Computed values

LDA on r2SCAN+rVV10 geometries run on shorted metal-ferroelectric-metal structure of Pca2_1 ZrO2(001) with V-terminated VN(111) as top and bottom electrodes, 8 cation layers, rock-salt VN strained to match the film, abrupt interfaces, single domain, polarization referenced to cubic fluorite (remark: the same calculation in r2SCAN+rVV10 missed its lab check; the electrode is strained by up to 5.0%; includes any change in the interface's bonding) finished: ΔΦ_B for electrons (P away from electrode − P toward electrode) = -0.38 eV
r2SCAN+rVV10 run on wurtzite-phase Al0.67Sc0.33N (0001) layer between two grounded Ru (0001) contacts, 8 cation planes thick, ordered alloy with zigzag chains of the rarer cation, hcp Ru strained to fit the film, abrupt single-domain model, with 2/3 N added for each outermost cation at its top interface, at the top electrode (remark: this method missed its lab check; includes any change in the interface's bonding) finished: ΔΦ_B for electrons (P away from electrode − P toward electrode) = 0.32 eV, effective screening length of the metal–ferroelectric interface = 0.014 Å
PBEsol with a finer k-mesh on r2SCAN+rVV10 geometries run on zero-bias MIM junction of FE Hf0.5Zr0.5O2(001) (Pca2_1) with W(110) on both sides, 8 cation planes thick, ordered alloy, bcc W strained to fit the film, abrupt single-domain model, polarization counted from cubic fluorite, with V in place of all the outermost cations and 1/2 O added for each outermost cation at its top interface, at the top electrode (remark: the same calculation in r2SCAN+rVV10 missed its lab check; sensitive to spin; includes any change in the interface's bonding) finished: ΔΦ_B for electrons (P away from electrode − P toward electrode) = -0.44 eV
RPBE on r2SCAN+rVV10 geometries run on a shorted capacitor of polar (Pca21) HfO2 (001) between Mo(110) electrodes, 8 cation planes thick, bcc Mo strained to fit the film, abrupt single-domain model, polarization counted from cubic fluorite, with 1/2 O added and 1/2 H added for each outermost cation at its top interface, at the bottom electrode (remark: the same calculation in r2SCAN+rVV10 missed its lab check; includes any change in the interface's bonding) finished: ΔΦ_B for electrons (P away from electrode − P toward electrode) = -0.49 eV
PBEsol with a finer k-mesh on r2SCAN+rVV10 geometries run on ferroelectric orthorhombic (Pca2_1) Hf0.5Zr0.5O2(111) sandwiched between short-circuited Pt(111) electrodes, 6 cation planes thick, ordered alloy, fcc Pt strained to fit the film, abrupt single-domain model, polarization counted from cubic fluorite, with Ta in place of all the outermost cations and 1/2 O added for each outermost cation at its top interface, at the top electrode (remark: the same calculation in r2SCAN+rVV10 missed its lab check; an electrode reconstructed; includes any change in the interface's bonding) finished: ΔΦ_B for electrons (P away from electrode − P toward electrode) = -0.20 eV
PBEsol with a finer k-mesh on r2SCAN+rVV10 geometries run on a shorted capacitor of polar (Pca21) ZrO2 (001) between VO2-ended SrVO3(001) electrodes, 8 cation planes thick, cubic perovskite SrVO3 strained to fit the film, abrupt single-domain model, polarization counted from cubic fluorite (remark: the same calculation in r2SCAN+rVV10 missed its lab check; the electrode is strained by up to 6.3%; an electrode reconstructed; sensitive to spin; includes any change in the interface's bonding) finished: ΔΦ_B for electrons (P away from electrode − P toward electrode) = -1.38 eV
PBEsol with a finer k-mesh on r2SCAN+rVV10 geometries run on short-circuited VN(111)/ZnO(0001)/VN(111) capacitor with a wurtzite film and N-terminated electrodes, 8-cation-layer monodomain film, abrupt interfaces, NaCl-type VN strained to match (remark: the same calculation in r2SCAN+rVV10 missed its lab check; an electrode reconstructed; a band edge is near the Fermi level in r2SCAN+rVV10, so carriers may spill into the film; includes any change in the interface's bonding) finished: ΔΦ_B for electrons (P away from electrode − P toward electrode) = 0.69 eV
RPBE on r2SCAN+rVV10 geometries run on zero-bias MIM junction of FE ZrO2(111) (Pca2_1) with Ru(0001) on both sides, 6 cation planes thick, hcp Ru strained to fit the film, abrupt single-domain model, polarization counted from cubic fluorite, with 1/2 O removed and 1/2 F added for each outermost cation at its top interface, at the bottom electrode (remark: the same calculation in r2SCAN+rVV10 missed its lab check; includes any change in the interface's bonding) finished: ΔΦ_B for electrons (P away from electrode − P toward electrode) = -0.25 eV